DFT results

- CaSe2 (C2/c): HSE06 (remark: doubtful: it includes the strain energy of another functional's geometry) formation energy from the elements -1.4 eV per atom
- PtV2SnS8 (P2/m, monoclinic): HISS highest spin moment of any atom 1.790 μ_B
- La2PbI2 (R-3m, rhombohedral): HSE06+D3 computed smallest valence-to-conduction band gap at the same k-point 0.860 eV, median energy of optical transitions 2.818 eV
- AlNi7 (P2/m): SevenNet-0 (machine-learned potential) formation energy from the elements -0.2 eV per atom